HSE06 gives N on O's site near the interface of amorphous HfO2 on amorphous In3GaZn2O8 (0.5 Å into the amorphous HfO2 from interface 1, at a site bonded to 2 Hf + 1 In + 1 Zn) (remark: one site in one model; a metastable level; this method missed its lab check) a vertical level above valence band of amorphous In3GaZn2O8 (charge 0 to -1) of 1.96 eV, a relaxation energy after the vertical transition (charge 0 to -1) of 1.13 eV, a vertical level above valence band of amorphous In3GaZn2O8 (charge -1 to 0) of -0.17 eV, a relaxation energy after the vertical transition (charge -1 to 0) of 1.00 eV and a mass-weighted displacement ΔQ between the charge states (0/-1) of 4.7 amu^½ Å.